DFT results

| Crystal | Symmetry | Theory | Bulk modulus K [GPa] |
|---|---|---|---|
| Ti₂Ga₅Ge | P4̄m2, tetragonal | DFT-r2SCAN | 113 |